Calculated properties

Crystal, Space group, Case, Theory, Volume [Å³/atom]
In2SnS, Cm, -, SevenNet-0 (machine-learned potential), 33.1
Ba4Pt, Pm-3m, -, MS-B86bl, 52.8
C7H8N4Te, P2_1, -, MACE-MPA-0+D3(BJ) (machine-learned potential), 11.4
AsCuOPt, P4/nmm, -, r2SCAN meta-GGA, 16.6
Mn2NiW, P4/mmm, -, MACE-MPA-0 (machine-learned potential), 12.3
LaLuP2, R-3m, -, DFT (PBEsol), 23.4
YSc6InN8, C2/m, +1% biaxial strain in the (001) plane, SevenNet-0 (machine-learned potential), 12.3
Sn5S2Se2Te, C2/m, -, DFT (PBEsol), 26.3
AgCd2GaSe4, Pm, -, LAK, 28.8
Ta12TiW2Zr, Fm-3, +3% uniaxial strain along [110], DFT (PBEsol), 18.0
LaNi2S4, I4_1/a, spins alternating (110) planes, DFT (PBEsol), 17.9
Ru6Pd5Ni, Immm, -, r2SCAN meta-GGA, 13.8
Se3Sn2Sr, Immm, -2.4% uniaxial strain along [010], PET-OMAD-S (machine-learned potential), 27.2
Bi2NaPb2Rb, P3m1, -, PET-OMat-S (machine-learned potential), 40.1
F6HgMgNa2, R3, R3 order with 77% unlike pairs, HSE06 hybrid DFT, 13.5
AgIn3Ni8, R3m, +0.5% biaxial strain in the (10-10) plane, DFT (PBEsol), 13.2